Computed values

Formula	Symmetry	Theory	Monolayer thickness between outermost atomic centers [Å]	Center-to-center distance between adjacent layers in the bulk [Å]	min. interlayer contact length [Å]
ZnSeO3·H2O	P2_1/c	r2SCAN+rVV10	3.89	6.41	3.04